DFT results

According to r2SCAN on r2SCAN+rVV10 geometries, a surface Ti atom (bonded to 5 N, and to O of the adsorbate; 0.1 Å below the adsorbate-free surface's top heavy atom) beside intact adsorbed SiMe3(OMe) on bare TiN(100) surface (coverage 0.86 per nm²) has a net Bader charge of the titanium atom in the ground state of 1.86 e and a Bader charge of Ti with the core hole (hole charge included) of 1.49 e.
According to r2SCAN on r2SCAN+rVV10 geometries, a surface Ti atom (bonded to H and 8 Si, and to B of the adsorbate; level with the adsorbate-free surface's top heavy atom) beside reacted B2H6 (rearranged) on bare C54-TiSi2(001) (coverage 0.64 per nm²) (remark: the thin slab distorts; the surface is metastable, as it has a lower form; other products may be lower) has a net Bader charge of the titanium atom in the ground state of 1.29 e and a Bader charge of Ti with the core hole (hole charge included) of 0.89 e.